rhombohedral C1 N1 Ti1 V1 (R3m), neutral interstitial C (C(i)), supercell size: 32 atoms, reference: pure elements by vdW-DF3-opt1 (remark: doubtful: it includes the strain energy of another functional's geometry) => defect formation energy 3.49 eV
cubic Ga1 Pd1 Y2 (Fm-3m), Hf replacing Y (HfY), 1 out of 16 by r2SCAN+SOC => density of states within about 0.4 eV of the Fermi energy 0.554 states/eV per atom
tetragonal Co2 Ni2 Pt1 (110) (I4/mmm), 3.6 Å thick layer by HSE03 (remark: doubtful: it includes the strain energy of another functional's geometry) => specific surface energy 1.50 J m⁻²
CuSe (Cmcm), I substituting for Se (4-fold site), 1 in 18 by HSE12s => density of states within about 0.4 eV of the Fermi energy 0.282 states/eV per atom